* (101̄0) facet of β-Si₃N₄, bare before replacement of 2 N by 3 O at 3.0 nm⁻², recoil ejection of Si from the surface, Si kicked along the outward surface normal with 22.08 eV, bonded by 1 Si-N and 3 Si-O bonds, 1.04 Å beneath the topmost atom, 1.32 nm² supercell, T = 0 K, single trajectory: r2SCAN molecular dynamics outward normal displacement of Si at t = 4.48 fs 0.54 Å, outward normal displacement of Si at t = 9.55 fs 1.07 Å, outward normal displacement of Si at t = 14.19 fs 1.52 Å, outward normal displacement of Si at t = 20.14 fs 2.05 Å, outward normal displacement of Si at t = 26.73 fs 2.58 Å, outward normal displacement of Si at t = 33.18 fs 3.02 Å